First-principles data

r2SCAN predicts that LuMgNO (No. 123) (remark: doubtful: two programs disagree under PBEsol) has an average ε∞ of 5.866 and a mean long-wavelength refractive index of 2.422.
mBEEF predicts that full-Heusler AlFe2Ta (No. 225) (biaxially strained by +0.8% in the (110) plane) has a mean atomic volume of 12.5 Å³ per atom.
PET-OMat-S (machine-learned potential) predicts that VSiGe (P3212) (remark: without LO-TO splitting) has a highest-frequency Γ mode without LO–TO splitting of 358 1/cm.
r2SCAN predicts that Cd2Rh3Sb (No. 164) (lattice fixed to that of Rh3Zn2Sb) (remark: without LO-TO splitting) has a highest-frequency Γ mode without LO–TO splitting of 253 1/cm.